Computed values

Formula	Space group	Case	Theory	Remark	Result
MeCHO adsorbed on TiN(111), with a full layer of O in the places of the next N	-	coverage 1.08 per nm², intact	rev-vdW-DF2	an idealized termination; a bond of the surface opens	shortest interfacial O-Ti bond, adsorbate O to substrate Ti 1.96 Å
amorphous Ta₂O₅ with 4.7 OH/nm²	-	tetrakis(dimethylamido)hafnium adsorbed on a full inhibitor layer of butylphosphonic acid (bound by BuPO3H2 + OH* → PC4H10O3* + H2O; 4.7 per nm²), supercell area of 1.27 nm²	ωB97M-V//r²SCAN+rVV10	not checked against measurements; one patch of a glass that a learned potential made; the slab has a lower form	adsorption energy of the intact molecule, negative when bound -0.83 eV
Mo(110)-(2×1) with 0.5 ML of O in threefold hollow sites	-	O atom (bonded to C) of intact adsorbed CO, adsorbed at an areal density of 0.89/nm²	r²SCAN ΔSCF on r²SCAN+rVV10 geometries	not checked against measurements	O 1s BE shift (after adding the work function of the surface without adsorbates, reference: O attached to C in CO vapor) -6.20 eV; O 1s CLS in the initial-state approximation, relative to O bonded to C in gas-phase CO, after addition of the adsorbate-free slab's work function -0.60 eV; O 1s core-level shift minus its initial-state part, both relative to O bonded to C in gas-phase CO and with the adsorbate-free surface work function added -5.60 eV
amorphous InGaZnO4 of low density (5.24 g/cm³)	-	O atom (bonded to 1 In, 1 Ga and 1 Zn; 3.07 Å from the defect) at an O vacancy holding two H (charge 0; as two H on metals; the missing O was bonded to 2 In and 2 Zn; nearest metals In at 1.9 Å, In at 2.2 Å, Zn at 2.3 Å, Zn at 2.3 Å and Ga at 3.4 Å)	LAK on r²SCAN geometries	such values missed their lab check; a learned potential made the glass	¹⁷O quadrupolar coupling constant C_Q -4.24 MHz
Si(001) with an overlayer of Si₄O₅N₂	-	Si atom (bonded to 1 O at 1.70 Å and 2 Si at 2.44 to 2.46 Å; 1.3 Å from the defect's centre; 1.7 Å into the Si from the interface) at a Si vacancy (charge 0; 0.6 Å into the Si from the interface) in a stack	HSE06	one small model of the interface; atoms move off their sites	net charge on Si from ground-state IAO population analysis 0.57 e
bare copper(111) versus amorphous SiO₂, OH coverage 4.1 nm⁻²	-	initial uptake of HfCl4 after the inhibitor tris(dimethylamino)(methyl)silane (100 Pa; a layer with a one-molecule gap in each cell wherever it stays), at 10 Pa precursor	transition-state theory on rev-vdW-DF2//r²SCAN+rVV10 (no better than guessing on published processes)	this method missed its lab check on sticking probabilities; first steps on ideal surfaces, not a film's selectivity; one patch of a glass that a learned potential made; the limits are for a further step that takes 1 s or no time; the slab has a lower form; this approach missed its lab check on selectivity; uptake on SiO2 may be too high	log10 uptake-rate ratio, Cu(111) over SiO₂, at 150 °C (lower bound) -8.8; log10 uptake-rate ratio, Cu(111) over SiO₂, at 250 °C (lower bound) -10.1; log10 uptake-rate ratio, Cu(111) over SiO₂, at 350 °C (lower bound) -10.8; log10(uptake rate on Cu(111) / uptake rate on SiO₂) at 150 °C, upper limit 0.0; log10(uptake rate on Cu(111) / uptake rate on SiO₂) at 250 °C, upper limit 0.0; log10(uptake rate on Cu(111) / uptake rate on SiO₂) at 350 °C, upper limit 0.2
the gas-phase dissociation BaMe⁺ → Ba⁺ + CH3	-	-	ωB97M-V//ωB97X-D3(BJ)	not checked against measurements	E_diss at 0 K 2.41 eV
a-SiO₂ (free OH areal density 1.4 nm⁻²)	-	one impact of a neutral 5 eV H atom, normal incidence, impact parameters 0.34 Å to O (0.6 Å deep) and 1.46 Å to Si (1.2 Å deep), slab at 0 K, depth measured from the topmost host atom, positive inward	r²SCAN molecular dynamics	one trajectory, not a mean; a learned potential made the glass	distance between the projectile and the closest atom at time 0.3 fs 2.82 Å; distance between the projectile and the closest atom at time 2.3 fs 2.20 Å; distance between the projectile and the closest atom at time 4.4 fs 1.58 Å; distance between the projectile and the closest atom at time 6.7 fs 1.00 Å; distance between the projectile and the closest atom at time 8.2 fs 0.77 Å; distance between the projectile and the closest atom at time 9.9 fs 1.02 Å
H-transfer step from adsorbed CHCHCHC to the Ru(101̄1) surface, CHCHCHC* → CCHCHC* + H*	-	-	r²SCAN+rVV10//rev-vdW-DF2	the same calculation in rev-vdW-DF2 missed its lab check	forward barrier E_a,fwd, referenced to the adsorbed reactant 0.48 eV
gas-phase reaction AlHMe2 + NH3 → AlMe2(NH2) + H2	-	-	transition-state theory on PBE0-D3(BJ)	not checked against measurements; the barrier from the reactants' complex may be much higher	base-10 logarithm of the per-molecule reaction rate in s⁻¹ at 200 °C and p(co-reactant) = 100 Pa 3.1; base-10 logarithm of the per-molecule reaction rate in s⁻¹ at 300 °C and p(co-reactant) = 100 Pa 3.1; base-10 logarithm of the per-molecule reaction rate in s⁻¹ at 400 °C and p(co-reactant) = 100 Pa 3.0
bare RuAl (110) substrate	-	Cl atom (bonded to Sn, and to Ru of the surface; Cl-Sn 2.78 Å, Cl-surface Ru 2.40 Å) of intact adsorbed SnCl4, adsorbed at an areal density of 1.00/nm²	RPBE ΔSCF on r²SCAN+rVV10 geometries	not checked against measurements; partly dissociated, with a bond stretched by over 18%; at best metastable, as a reacted form is lower	Cl 2p3/2 BE shift (after adding the work function of the surface without adsorbates, reference: Cl attached to Sn in SnCl₄ vapor) -3.90 eV
one Sn atom on free-standing graphene with a 555-777 divacancy	-	relaxed adsorption geometry	r²SCAN+rVV10	this method missed its lab check	normal distance to the central plane of the 2D layer 2.12 Å
(0001) face of beta-Si₃N₄ bearing 6.0 NH₂ and 6.0 NH species per square nanometre	-	surface N atom (bonded to 2 H and Si, and to Al of the adsorbate; donating an H bond to N; level with the adsorbate-free surface's top heavy atom) beside intact adsorbed AlMe2(OiPr), adsorbed at an areal density of 0.67/nm²	r²SCAN ΔSCF on r²SCAN+rVV10 geometries	its lab check passed, but had no case like this	N 1s XPS binding energy referred to the vacuum level of the surface before adsorption and calibrated to a single measured peak 402.88 eV; N 1s relative binding energy (substrate line set to zero) 2.46 eV; initial-state contribution to the substrate-referenced nitrogen 1s binding-energy shift 1.68 eV; relaxation contribution to the N 1s chemical shift with respect to the substrate peak 0.78 eV
cubic Al1 Ir1	Pm3̄m, cubic	N at a vacancy trap on the Al sublattice, N coordinated by 3 Al and 2 Ir	r2SCAN	the real crystal is probably full of vacancies, unlike this ideal one	shortest N-Al interatomic distance 1.85 Å; shortest N-Ir interatomic distance 1.95 Å; N distance to the closest unrelaxed Ir site (occupied sites only) 1.53 Å; N displacement from the center of the nearest Al vacancy 2.4 Å
wurtzite GaN	P63mc	Ge on N's site, in its lowest form at each charge	HSE06	not checked against measurements	lowest eigenvalue of the elastic dipole tensor in charge state -1, with the Fermi level at the VBM (positive for lattice expansion) 23.1 eV; middle of the three eigenvalues of the elastic dipole P, charge state q = -1, Fermi level pinned at the VBM, P > 0 for expansion 23.1 eV; most positive principal value of the elastic dipole tensor for charge state -1, Fermi level pinned at the VBM (positive for an expansive defect) 26.6 eV
aqueous In–Sb oxidation reaction between Br₂ and the InCl₂(H₂O)–SbH₂ molecular cluster model of InSb	-	oxidation in a single elementary step, 1 molar etchant, 3 more waters included explicitly	ωB97M-V/SMD//B3LYP-D4	this method missed its lab check; includes the metal's uptake of water; the metal may hold too few waters	reactant complex (RC) electronic energy relative to infinitely separated reactants -22.7 kJ mol⁻¹; electronic energy of the transition state relative to the separated reactants (In-Br forms, Sb-Br forms, In-Sb breaks and Br-Br breaks) -21.5 kJ/mol; ΔE_elec of the product complex vs. separated reactants -297.7 kJ mol⁻¹